Calculated properties

When boron trapped by the silicon vacancy in RuSi in Pm-3m, no. 221 is calculated with r²SCAN (remark: not checked against measurements), the log10 of the vacancy-to-host-atom ratio at which half of the boron is trapped at 100 °C is -20.3, the log10 of the vacancy-to-host-atom ratio at which half of the boron is trapped at 400 °C is -11.7 and the log10 of the vacancy-to-host-atom ratio at which half of the boron is trapped at 800 °C is -7.7.
When B trapped at a vacancy of Ti in Ti2AlC in P63/mmc is calculated with r²SCAN (remark: not checked against measurements; the lone vacancy reconstructs, with one Al atom moved from its own site to a site of Ti), the log10 of the vacancy-to-host-atom ratio at which half of the boron is trapped at 100 °C is -9.5, the log10 of the vacancy-to-host-atom ratio at which half of the boron is trapped at 400 °C is -5.0 and the log10 of the vacancy-to-host-atom ratio at which half of the boron is trapped at 800 °C is -2.9.
When boron trapped by the aluminum vacancy in AlTi in P4/mmm, no. 123 is calculated with r²SCAN (remark: not checked against measurements; run without spin, though r2SCAN would give the crystal moments), the log10 of the vacancy-to-host-atom ratio at which half of the boron is trapped at 100 °C is -20.8, the log10 of the vacancy-to-host-atom ratio at which half of the boron is trapped at 400 °C is -12.4 and the log10 of the vacancy-to-host-atom ratio at which half of the boron is trapped at 800 °C is -8.5.
When B trapped at a vacancy of Ni in NiSi in Pnma is calculated with RPBE on rescaled r2SCAN geometries (remark: not checked against measurements), the log10 of the vacancy-to-host-atom ratio at which half of the boron is trapped at 100 °C is -14.7, the log10 of the vacancy-to-host-atom ratio at which half of the boron is trapped at 400 °C is -8.2 and the log10 of the vacancy-to-host-atom ratio at which half of the boron is trapped at 800 °C is -5.2.
When B trapped at a vacancy of Cu in CuAl2 in I4/mcm is calculated with PBEsol on rescaled r2SCAN geometries (remark: not checked against measurements), the log10 of the vacancy-to-host-atom ratio at which half of the boron is trapped at 100 °C is -10.6, the log10 of the vacancy-to-host-atom ratio at which half of the boron is trapped at 400 °C is -6.1 and the log10 of the vacancy-to-host-atom ratio at which half of the boron is trapped at 800 °C is -4.1.
We ran PBEsol on rescaled r2SCAN geometries on boron trapped by the cobalt vacancy in AlCo in Pm-3m, no. 221 (remark: not checked against measurements; run without spin, though r2SCAN would give the crystal moments) and found that its log10 of the vacancy-to-host-atom ratio at which half of the boron is trapped at 100 °C is -19.6, its log10 of the vacancy-to-host-atom ratio at which half of the boron is trapped at 400 °C is -11.3 and its log10 of the vacancy-to-host-atom ratio at which half of the boron is trapped at 800 °C is -7.5.
When boron trapped by the scandium vacancy in ScAl3 in Pm-3m, no. 221 is calculated with r2SCAN+rVV10 on rescaled r2SCAN geometries (remark: not checked against measurements; a site further from the vacancy may bind it more), the log10 of the vacancy-to-host-atom ratio at which half of the boron is trapped at 100 °C is -1.8, the log10 of the vacancy-to-host-atom ratio at which half of the boron is trapped at 400 °C is -1.6 and the log10 of the vacancy-to-host-atom ratio at which half of the boron is trapped at 800 °C is -1.5.
When the B–vacancy complex in Mo in Im-3m, no. 229 is calculated with PBEsol on rescaled r2SCAN geometries (remark: not checked against measurements), the log10 of the vacancy-to-host-atom ratio at which half of the boron is trapped at 100 °C is -39.1, the log10 of the vacancy-to-host-atom ratio at which half of the boron is trapped at 400 °C is -22.4 and the log10 of the vacancy-to-host-atom ratio at which half of the boron is trapped at 800 °C is -14.7.
When B trapped at a vacancy of Ti in TiSi in Pnma is calculated with PBEsol on rescaled r2SCAN geometries (remark: not checked against measurements), the log10 of the vacancy-to-host-atom ratio at which half of the boron is trapped at 100 °C is -19.3, the log10 of the vacancy-to-host-atom ratio at which half of the boron is trapped at 400 °C is -10.9 and the log10 of the vacancy-to-host-atom ratio at which half of the boron is trapped at 800 °C is -7.0.
We ran PBEsol on rescaled r2SCAN geometries on the B–vacancy complex in Al in Fm-3m, no. 225 (remark: not checked against measurements) and found that its log10 of the vacancy-to-host-atom ratio at which half of the boron is trapped at 100 °C is -2.3, its log10 of the vacancy-to-host-atom ratio at which half of the boron is trapped at 400 °C is -1.7 and its log10 of the vacancy-to-host-atom ratio at which half of the boron is trapped at 800 °C is -1.4.
When B trapped at a vacancy in Ru in P63/mmc is calculated with r2SCAN+rVV10 on rescaled r2SCAN geometries (remark: not checked against measurements), the log10 of the vacancy-to-host-atom ratio at which half of the boron is trapped at 100 °C is -28.5, the log10 of the vacancy-to-host-atom ratio at which half of the boron is trapped at 400 °C is -16.6 and the log10 of the vacancy-to-host-atom ratio at which half of the boron is trapped at 800 °C is -11.1.
We ran r²SCAN on boron trapped by the nickel vacancy in AlNi3 in Pm-3m, no. 221 (remark: not checked against measurements; run without spin, though r2SCAN would give the crystal moments) and found that its log10 of the vacancy-to-host-atom ratio at which half of the boron is trapped at 100 °C is -7.4, its log10 of the vacancy-to-host-atom ratio at which half of the boron is trapped at 400 °C is -4.6 and its log10 of the vacancy-to-host-atom ratio at which half of the boron is trapped at 800 °C is -3.4.
When the B–vacancy complex in Rh in Fm-3m, no. 225 is calculated with r2SCAN+rVV10 on rescaled r2SCAN geometries (remark: not checked against measurements), the log10 of the vacancy-to-host-atom ratio at which half of the boron is trapped at 100 °C is -11.1, the log10 of the vacancy-to-host-atom ratio at which half of the boron is trapped at 400 °C is -6.7 and the log10 of the vacancy-to-host-atom ratio at which half of the boron is trapped at 800 °C is -4.7.
We ran PBEsol on rescaled r2SCAN geometries on boron trapped by the nickel vacancy in Ni3Si in Pm-3m, no. 221 (remark: not checked against measurements) and found that its log10 of the vacancy-to-host-atom ratio at which half of the boron is trapped at 100 °C is -23.3, its log10 of the vacancy-to-host-atom ratio at which half of the boron is trapped at 400 °C is -13.7 and its log10 of the vacancy-to-host-atom ratio at which half of the boron is trapped at 800 °C is -9.3.
We ran r²SCAN on boron trapped by the silicon vacancy in WSi2 in I4/mmm, no. 139 (remark: not checked against measurements) and found that its log10 of the vacancy-to-host-atom ratio at which half of the boron is trapped at 100 °C is -44.9, its log10 of the vacancy-to-host-atom ratio at which half of the boron is trapped at 400 °C is -25.3 and its log10 of the vacancy-to-host-atom ratio at which half of the boron is trapped at 800 °C is -16.3.
When the B–vacancy complex in Ir in Fm-3m, no. 225 is calculated with r²SCAN (remark: not checked against measurements), the log10 of the vacancy-to-host-atom ratio at which half of the boron is trapped at 100 °C is -16.3, the log10 of the vacancy-to-host-atom ratio at which half of the boron is trapped at 400 °C is -9.5 and the log10 of the vacancy-to-host-atom ratio at which half of the boron is trapped at 800 °C is -6.4.
We ran PBEsol on rescaled r2SCAN geometries on boron trapped by the rhodium vacancy in AlRh in Pm-3m, no. 221 (remark: not checked against measurements) and found that its log10 of the vacancy-to-host-atom ratio at which half of the boron is trapped at 100 °C is -21.5, its log10 of the vacancy-to-host-atom ratio at which half of the boron is trapped at 400 °C is -12.4 and its log10 of the vacancy-to-host-atom ratio at which half of the boron is trapped at 800 °C is -8.2.